Simulation summary

Within r2SCAN+rVV10, hexagonal LaAu<sub>2</sub>Bi in P6<sub>3</sub>/mmc is found to have an average La Bader charge of 1.66 e, an average Au Bader charge of -0.81 e and an average Bi Bader charge of -0.05 e.